Calculations on NaCuHgSnSSe3 [P1] with DFT (LDA) yield an E_f of -0.44 eV per atom.
With PET-OMat-S (machine-learned potential), we obtain for orthorhombic Mn3Zn2Al [#65] an E_f of -0.08 eV per atom.
Calculations on rhombohedral ScIn3GaN5 [#160] with DFT-PBEsol yield an E_f of -0.40 eV per atom.
Calculations on rhombohedral KGeAs [#160] with DFT-PBEsol yield an E_f of -0.31 eV per atom.